DFT results

Calculations on a shorted capacitor of polar (Pca21) HfO2 (001) between TaN(001) electrodes (8 cation planes thick, rock-salt TaN strained to fit the film, abrupt single-domain model, polarization counted from cubic fluorite) with PBEsol with a finer k-mesh on r²SCAN+rVV10 geometries (remark: the same calculation in r2SCAN+rVV10 missed its lab check; the electrode is strained by up to 6.4%; an electrode reconstructed; includes any change in the interface's bonding) yield a change in electron barrier height on polarisation reversal (pointing away from the electrode minus towards it) of 0.68 eV. With r²SCAN+rVV10//rev-vdW-DF2, we obtain for the reaction CCN* → C2* + N* on Ni-terminated δ-Ni2Si(100) (axes b < a < c) (remark: the same calculation in rev-vdW-DF2 missed its lab check) an activation energy (Ea) relative to the adsorbed reactant state of 1.70 eV. With ωB97M-V//r²SCAN+rVV10, we obtain for the reaction GeH4(g) + Cl* → GeH3* + HCl(g) (exchange with a surface group; the two bonds swap partners) at a surface Ge atom on chlorine-covered germanium (110) surface (1.36 nm² surface cell) (remark: not checked against measurements; a state may be no true minimum; includes a rearrangement after desorption; includes the strain of a crowded layer) an energy required to desorb the gaseous product of -2.16 eV. Calculations on a surface Al atom (bonded to 5 O, and to O of the adsorbate; 1.9 Å below the adsorbate-free surface's top heavy atom) beside intact adsorbed HCOOH on OH-terminated amorphous Al2O3 (7.2 OH nm⁻²) (coverage 0.90 × 10¹⁴ cm⁻²) with r²SCAN ΔSCF on r²SCAN+rVV10 geometries (remark: one small patch, and a learned potential made the glass; the surface is metastable, as it has a lower form; its calibration, in a metal, may not carry over; at best metastable, as a reacted form is lower) yield a binding energy Eb of the aluminum 2p3/2 level with respect to the vacuum level of the surface without adsorbates (calibrated to one measured line) of 80.11 eV. Calculations on an O interstitial neighboring an O interstitial in beta-Si3N4 (charge -1, C1 symmetry, atom: the defect's O with the shorter distance to its nearest Si, with 2 Si as neighbours) with DFT (r2SCAN) yield a Si–O–Si bond angle of 110 deg. Calculations on the gas-phase DI channel e⁻ + SnHI3 → 2e⁻ + SnHI2⁺ + I with CCSD(T)//ωB97X-D3(BJ) (remark: not checked against measurements) yield an Eth (thermochemical, 0 K) of 10.01 eV. With r²SCAN-D4/SMD//B3LYP-D4 with no outer waters, we obtain for the binding of C3H5NO2S²⁻ to [Ga(H2O)6]³⁺ in water to give [Ga(C3H5NO2S)(H2O)3]⁺ and 3 H2O (ligand, in any protonation state: L-cysteinate) (remark: the same calculation in ωB97M-V/SMD missed its lab check; the method's mean absolute error on like measurements is 8.8 log units) a log10 K_assoc at T = 25 °C of 41.2. With DFT (r2SCAN), we obtain for interstitial H in amorphous In-Ga-Zn oxide (In:Ga:Zn = 1:3:6) (mean over O sites bonded to 2 Ga + 2 Zn) (remark: a learned potential made the glass; not checked against measurements) a ΔE vs the average O site for the +1 charge state of 0.38 eV. Calculations on a W interstitial in wurtzite GaN (N↑ − N↓ equivalent to 2 μB at q = +2 and 1 μB at q = +1, higher-lying local minimum at q = +1) with DD-r²SCAN (remark: such values missed their lab check) yield a PL FWHM (0 K, hole capture, initial charge +1) of 0.38 eV. With r²SCAN+rVV10, we obtain for Cu(110) slab, initially bare, with Cl surface coverage of 16.7 atoms per square nanometre (0.72 nm² surface cell) (remark: a rebuilt layer, which a real surface needn't reach) a mean net Bader charge before modification, lifted surface Cu atoms bonded to 3 added Cl atoms of -0.01 e, a mean Bader charge after the modification, lifted surface Cu bonded to 3 Cl of the added atoms of 0.64 e, an average length of the intact Cu–Cu back bonds before surface modification, for a lifted surface Cu that binds 3 added Cl of 2.458 Å and a final (post-modification) average length of the surviving Cu–Cu back bonds of a lifted surface Cu that has gained 3 Cl from the added atoms of 2.643 Å. Calculations on polar orthorhombic (Pca21) HfO2 with Dy on 12.5% of the cation sites and compensating vacancies on 3.12% of the O sites (stress-free, one quasi-random Hf28Dy4O62 cell, single domain, axis 1 the long one and 3 along the polarization as counted from fluorite) with hybrid DFT (HSE06) (remark: not checked against measurements) yield a piezoelectric charge constant d33 of -0.7 pm/V, a piezoelectric charge constant d31 of 0.0 pm/V, a piezoelectric charge constant d32 of -2.3 pm/V, a piezoelectric charge constant d15 of 1.8 pm/V, a piezoelectric charge constant d24 of 7.2 pm/V and a d33,f (clamped film, along c) of -1.48 pm/V. With DFT (PBEsol), we obtain for the band of the antisymmetric N-H stretch of NH2 bonded to Hf and Si (one mode per cell) at the reacting site after the step N-H* + HfCl4 → N-HfCl3* + HCl on Si(100)-2×1 saturated with one NH2 and one H per dimer (NH2 groups aligned on one side of the row) (cell area 1.2 nm²) (remark: not checked against measurements; the product may have lower forms) a surface-normal component of the infrared intensity per cell of 0.6 km/mol. Calculations on H2 on Mo(110) with preadsorbed ethylbenzene (2.3 molecules/nm²) (1.75 nm² cell, PhEt: ethylbenzene) with rev-vdW-DF2 (remark: this method missed its lab check on clean surfaces; it may split as it lands) yield a surface binding energy of the adsorbate, Eb (negative if bound) of -0.42 eV. Calculations on an O atom (bonded to 2 In and 1 Ga; 2.58 Å from the defect) at interstitial H (charge -1; as H on metal; nearest metals In at 1.8 Å, Ga at 2.0 Å, Ga at 2.6 Å, Zn at 2.8 Å and In at 3.4 Å) in amorphous multicomponent oxide with In, Ga and Zn cations in a mole ratio of 5:1:3 with DFT (r2SCAN) (remark: not checked against measurements; a learned potential made the glass; usually not the lowest form at this charge; without the cell's charged background, about 0.2 eV higher per unit of positive charge; with the core hole its sign may differ) yield an O 1s XPS binding energy shift (initial-state approximation) referenced to the mean of all O sites in the defect-free film of -0.23 eV and an initial-state O 1s core-level shift (CLS) from the same atom's binding energy in the pristine structure of -0.11 eV. Calculations on the gas-phase DI channel e⁻ + HfOCl2 → 2e⁻ + HfCl2⁺ + O with r²SCAN-D4//ωB97X-D3(BJ) (remark: not checked against measurements) yield an Eth (thermochemical, 0 K) of 14.80 eV. Calculations on a missing C atom neighboring a H interstitial in beta-SiC (3C polytype, charge 0, spin 1/2, about C2v symmetry, nucleus: Si with 1 H at 1.63 Å and 3 C at 1.87 to 1.89 Å, with the most spin, mean of 2 alike) with r²SCAN on HSE06 geometries (remark: the isotropic part lacks core polarization) yield an isotropic HFCC of ²⁹Si of -288 MHz and a silicon-29 dipolar hyperfine coupling constant (A∥ − A_iso)/2 of -35.1 MHz.